r2SCAN+rVV10 predicts that a surface Zn atom (bonded to 3 O, and to N of the adsorbate; 1.2 Å below the adsorbate-free surface's top heavy atom) beside the adsorbed product of the step O-SnMe(NMe2)2* + H2O → O-SnMe(NMe2)(OH)* + HNMe2 (earlier: SnMe(NMe2)3 binds at O-H and loses NMe2 as HNMe2) on hydroxylated wz-ZnO(0001) (5.6 μ-OH nm⁻²) (surface coverage 0.92 nm⁻²) (remark: the slab has an unscreened polarization field; the product may have lower forms) has a smallest bond length d(Zn–O) of 1.97 Å, a Zn-O bond length (max) of 1.99 Å and a length of the Zn-N bond to the adsorbed species of 2.06 Å.